First-principles data

compound	case	functional	remark	result
the aqueous cleavage of the Si-N bond of Si(NHSiH3)2(OH)-NHSiH3 (a cluster model of silicon nitride) by HF2⁻ with NH4⁺	3 further explicit waters, etchant at 1 mol/L, its parts already together, associative path	ωB97M-V/C-PCM//B3LYP-D4	this method missed its lab check; ωB97M-V's Si-N barriers are far below those from measured etch rates	Gibbs free energy of activation ΔG‡ at 25 °C for the greatest climb from the reactants or any previously reached minimum 65.2 kJ/mol; log10 of the pseudo-first-order Eyring rate constant per bond in s⁻¹ at 25 °C and 1 mol/L preassociated etchant 1.4
amorphous Si3N4 with 4.3 NH2 and 4.3 NH per 100 Å² of surface	reaction [C5H7O2]* + Mo(NMe2)4 → NMe2* + [C5H7O2]Mo(NMe2)3 (Mo(NMe2)4 = tetrakis(dimethylamido)molybdenum) at a full inhibitor layer of acetylacetone (enol) (bound by Hacac + NH2* → C5H7O2* + NH3; 3.4 per nm²), less one molecule per cell,, cell footprint 1.16 nm²	HSE06-D3(BJ)//r²SCAN+rVV10	not checked against measurements; from a constrained structure, not a true saddle; its edge-sharing tetrahedra may be unusually reactive; one patch of a glass that a learned potential made; the slab has a lower form	energy of the transition state with respect to the separated reactants 3.72 eV; E_TS − E_IS, with the adsorbed state as initial state (IS) 4.27 eV
anatase TiO2 supercell of 8 formula units with 1 Ti replaced by Nd and 1 H added interstitially	stress-free P1 structure, lowest-energy arrangement identified, parent anatase axes, a ≤ b	r²SCAN+rVV10	not checked against measurements; the cell is polar, so this may be a frozen ferroelectric's response; includes local shifts around the defects	ionic polarization calculated from formal charges 6.5 μC/cm²
gas-phase reaction Hf(NMe2)3(NC4H8) → Hf(NMe2)3 + NC4H8	NC4H8: pyrrolidino	CCSD(T)//PBE0-D3(BJ)	not checked against measurements	BDE_298 393.3 kJ/mol
α-cristobalite SiO2(101) surface with 4.9 single silanol groups per nm²	ordered monolayer of the silanetriol C7H10O3Si (O-H* + R-Si(OH)3 → O-Si(OH)2R* + H2O, R = benzyl), 4.9 × 10¹⁴ molecules/cm², 2 per cell	rev-vdW-DF2	this kind of calculation missed its lab check; such changes were mostly too negative; the silanes aren't cross-linked	ΔΦ (vacuum level shift, no band bending) 0.00 eV
Si(100)-(2×1), with one NH2 and one H on each dimer, and every NH2 on the same side of the row	aniline adsorbed, 1.18 nm² cell	ωB97M-V//r²SCAN+rVV10	not checked against measurements	non-dissociative adsorption energy (negative if bound) -0.68 eV
the gas-phase reaction Si(CH3)2(N(CH3)2)2 + Si(O)(OSiH3)3 → Si(CH3)2(N(CH3)2)(N(CH2)(CH3)) + Si(OH)(OSiH3)3	second reactant: a molecular model of a non-bridging oxygen, which is an Si-O radical; surface modeled: silica	ωB97X-D3(BJ)	-	distance between the C and H atoms of the reacting bond in the first reactant 1.11 Å; Mayer bond order in reactant 1 of the C–H bond involved in the reaction 0.95; Hirshfeld partial charge on C at the reaction center of the first reactant -0.07 e
O atom transfer from adsorbed WO2F to the Si-terminated (112) surface of tetragonal WSi2, leaving WOF*	-	harmonic transition-state theory on RPBE//rev-vdW-DF2	the saddle has no imaginary mode on a rigid slab; the surface itself rearranges; the barrier may be too low, as DFT didn't follow the whole path	lg(k_fwd/s⁻¹) at 200 °C -0.4; lg(k_fwd/s⁻¹) at 300 °C 1.9; lg(k_fwd/s⁻¹) at 400 °C 3.5
unsupported 8-cation-layer HfO2 (110) slab cleaved from the cubic Fm-3m phase	each surface carrying 2 added H2O per 36 Å²	r²SCAN+rVV10	this method missed its lab check; the film left that phase as it relaxed, and what it became depends on the search; rough, as the bare film leaves this phase	ΔE_ads per H2O vs. the bare slab (exothermic if negative) -2.143 eV
interstitial Sn in amorphous AlN	q = +4, midgap Fermi level, mean over the most stable site in each supercell	r²SCAN+rVV10 on r²SCAN geometries	not checked against measurements; a learned potential made the glass	solution energy referenced to bulk Sn 4.96 eV; formation energy with μ_Sn set to the energy of an isolated Sn atom 1.57 eV
amorphous mixed oxide of indium, gallium and zinc in the atomic proportions 1:1:2	O atom (neighbours Ga at 1.87 Å (which has 4 O), Zn at 2.12 Å (4 O), Zn at 2.12 Å (4 O), In at 2.39 Å (6 O); 3.96 Å from the defect) at an O vacancy holding one H (charge +1; as H on metal; the missing O was bonded to 2 In and 2 Zn; nearest metals In at 1.9 Å, Zn at 2.5 Å, In at 2.6 Å, Zn at 3.0 Å and Zn at 3.4 Å)	HSE06 on r²SCAN geometries	such values missed their lab check; a learned potential made the glass	¹⁷O quadrupole coupling C_Q (eQV_zz/h) 3.44 MHz; quadrupolar asymmetry 0.26
pristine Cu(111)	Br atom (in Br2Sn; bonded to Sn, and to 3 Cu of the surface; one of 2 alike) of reacted SnBr4 (split into Br2Sn (on Cu) and 2 × Br (on Cu)), at a coverage of 1.14/nm²	r²SCAN ΔSCF on r²SCAN+rVV10 geometries	not checked against measurements; other products may be lower	Br 3d5/2 XPS chemical shift referenced to Br bonded to Sn in the free SnBr4 molecule after addition of the adsorbate-free surface's work function -2.48 eV; initial-state contribution to the Br 3d5/2 core-level shift relative to Br bonded to Sn in gas-phase SnBr4, with the work function of the adsorbate-free surface added 0.18 eV; screening term in ΔE_B(Br 3d5/2) relative to Sn-bound Br in SnBr4(g), with the adsorbate-free work function φ added to the Fermi-referenced E_B -2.66 eV